DFT results

With GGA-PBEsol, we obtain for NbAs2 (space group P6422) a ρ of 8.194 g/cm3, a mean distance to the closest neighbouring atom of 2.771 Å, a cell parameter a of 4.872 Å, a c-axis length of 7.178 Å and a mean Nb-site bond distance (CN = 10) of 2.800 Å. In experiments on NbAs2 (monoclinic, C2/m), the density is 7.41 g/cm³. With r²SCAN, we obtain for GaAl5Sb5As (space group Cm) a ρ of 4.356 g/cm3, a mean distance to the closest neighbouring atom of 2.605 Å, a cell parameter a of 18.74 Å, a b of 4.308 Å, a c-axis length of 8.624 Å and a lattice parameter β (conventional cell) of 103.3 °. With r²SCAN, we obtain for SrCdIn (space group C2/m, monoclinic) a ρ of 5.950 g/cm3, a mean distance to the closest neighbouring atom of 3.097 Å, a cell parameter a of 11.80 Å, a b of 5.028 Å, a c-axis length of 8.064 Å and a lattice parameter β (conventional cell) of 132.7 °. Calculations on RbMg4P2Bi (space group P4/mmm) with r²SCAN yield a ρ of 3.436 g/cm3, a mean distance to the closest neighbouring atom of 2.775 Å, a cell parameter a of 4.492 Å, a c-axis length of 10.86 Å and a mean Bi-site bond distance (CN = 8) of 2.955 Å. Calculations on sulfuric anhydride (space group Pnma, orthorhombic) with GGA-PBEsol yield a ρ of 3.065 g/cm3, a mean distance to the closest neighbouring atom of 1.544 Å and a b of 6.508 Å. When SO3 (gamma, Pna21) is measured, the density is 2290 kg/m³, or 2.29 g/cm³ (263 K). With r²SCAN, we obtain for YCuSe2 (space group Pnma, orthorhombic) a ρ of 5.492 g/cm3, a mean distance to the closest neighbouring atom of 2.518 Å, a cell parameter a of 14.00 Å, a b of 4.103 Å, a c-axis length of 6.535 Å and a mean Y-site bond distance (CN = 9) of 3.045 Å. As measured, YCuSe2 (trigonal, P-3) has a density of 5.57 g/cm³ (X-ray). Calculations on potassium tellurite (space group P321, trigonal) with r²SCAN yield a ρ of 3.470 g/cm3, a mean distance to the closest neighbouring atom of 2.162 Å, a cell parameter a of 6.273 Å, a c-axis length of 7.128 Å and a mean K-site bond distance (CN = 6) of 2.832 Å. With r²SCAN, we obtain for AgBSiO4 (space group I-4, tetragonal) a ρ of 4.461 g/cm3, a mean distance to the closest neighbouring atom of 1.624 Å, a cell parameter a of 4.757 Å, a c-axis length of 6.935 Å and a mean Si-site bond distance (CN = 4) of 1.627 Å. Calculations on NaCd2AlS4 (space group I-42m, tetragonal) with r²SCAN yield a ρ of 3.485 g/cm3, a mean distance to the closest neighbouring atom of 2.387 Å, a cell parameter a of 6.075 Å, a c-axis length of 10.41 Å and a mean Cd-site bond distance (CN = 4) of 2.555 Å. Calculations on InCdBiBr4Cl2 (space group C2, monoclinic) with HSE yield a ρ of 4.247 g/cm3, a mean distance to the closest neighbouring atom of 2.793 Å, a cell parameter a of 7.148 Å, a b of 12.54 Å, a c-axis length of 7.217 Å and a lattice parameter β (conventional cell) of 91.97 °. With r²SCAN, we obtain for BSi2Bi (space group I-42d, tetragonal) a ρ of 5.896 g/cm3, a mean distance to the closest neighbouring atom of 2.215 Å, a cell parameter a of 5.449 Å, a c-axis length of 10.47 Å and a mean Bi-site bond distance (CN = 4) of 2.685 Å. With r²SCAN, we obtain for TiVGaAl (space group Pmmm) a ρ of 5.505 g/cm3, a mean distance to the closest neighbouring atom of 2.701 Å, a cell parameter a of 3.781 Å, a b of 3.859 Å, a c-axis length of 4.041 Å and a mean V-site bond distance (CN = 12) of 2.754 Å. Calculations on Cu2ZnGeTeSe3 (space group P1, triclinic) with r²SCAN yield a ρ of 5.664 g/cm3, a mean distance to the closest neighbouring atom of 2.430 Å, a cell parameter a of 5.706 Å, a b of 5.711 Å, a c-axis length of 6.933 Å and an average distance d_avg from Te to the 4 nearest atoms of 2.576 Å. Calculations on HfZr3Pd6Ag2 (space group I4mm) with r²SCAN yield a ρ of 10.35 g/cm3, a mean distance to the closest neighbouring atom of 2.804 Å, a cell parameter a of 4.904 Å, a c-axis length of 17.43 Å, an average distance d_avg from Hf to the 10 nearest atoms of 2.846 Å and an average distance d_avg from Zr to the 10 nearest atoms of 2.862 Å. Calculations on In3GaNSb3 (space group R3m, rhombohedral) with r²SCAN yield a ρ of 5.809 g/cm3, a mean distance to the closest neighbouring atom of 2.529 Å, a cell parameter a of 4.289 Å, a c-axis length of 42.70 Å and a mean N-site bond distance (CN = 4) of 2.425 Å. With r²SCAN, we obtain for pyrochlore lutetium titanate (uniaxial strain ∥ [001]: +0.5%) a ρ of 7.391 g/cm3, a mean distance to the closest neighbouring atom of 2.009 Å, a d_min(Ti–first shell) of 1.949 Å, a maximum distance from Ti to its first-shell neighbors of 1.951 Å and a mean transverse normal strain of -0.123 %. In experiments on unstrained Lu2Ti2O7 (Fd-3m), the density is 7290 kg/m³.